Calculated properties

PBEsol predicts that neutral B in an interstitial position in Y8Ru (P-62m, hexagonal) (27-atom cell, Y-rich) has an energy of formation of 0.40 eV.
HSE06 gives Se substituting for S in Y5SnS4 (I4/m) (1 in 12) an energy of substitution of 0.34 eV.
r2SCAN predicts that the neutral Sr vacancy in SrCu4As2 (P42/mnm, tetragonal) (28-atom cell) has an average displacement of first-nearest-neighbor atoms away from the defect site of -0.045 Å and a largest host-atom relaxation distance of 0.138 Å.
PBEsol gives Cu at the Zn position in AgZnBi (C2/m, monoclinic) (1 in 8) a near-Fermi-level density of states (DOS, window half-width ≈ 0.4 eV) of 0.267 states/eV per atom.